Calculated properties

According to r²SCAN, CaNd2Ga2O7 (space group Cmc21) has a formation energy from the elements of -2.93 eV per atom.
At the r²SCAN level, trigonal MgAl$_{28}$O$_{42}$ (space group P3) shows a formation energy from the elements of -3.20 eV per atom.